vdW-DF-cx predicts that a neutral indium-on-phosphorus antisite (In<sub>P</sub>) (site 3 of 4) in In<sub>7</sub>P<sub>4</sub>Sb<sub>3</sub> (#1) (pure-element reservoirs, 28-atom supercell) has a defect formation energy of 1.77 eV. r²SCAN+rVV10 gives the (110) surface of VSnS4 (Imma) (4.9 Å film) a net magnetic moment μ of 0.08 μ_B/atom.